silicon (Si), H interstitial, in its lowest form at each charge | DFT-r2SCAN | lowest principal value of the force dipole tensor at defect charge q = -1, Fermi level at the top of the valence band (positive when it dilates the crystal) -1.2 eV | elastic dipole tensor, middle principal component, q = -1, EF at VBM, positive if the defect expands the lattice 0.9 eV | highest principal component of the elastic dipole tensor, P_max (charge state -1, Fermi level at the valence band maximum, positive for expansion of the host) 0.9 eV
the gas-phase ligand exchange MoH2Cp2 + Zn(C2H5)2 → MoH(C2H5)Cp2 + ZnH(C2H5) | ωB97X-D3(BJ) | length of the newly formed Mo–C bond in the first product 2.24 Å | Mo-C Mayer BO (bond formed, product 1) 0.94 | charge on Mo in the first product from Hirshfeld population analysis 0.42 e | interatomic distance R(Zn-H) of the newly created bond in the second product 1.54 Å | Mayer bond order between the newly bonded Zn and H atoms in the second product 0.94 | Hirshfeld atomic charge of Zn in the second reaction product 0.41 e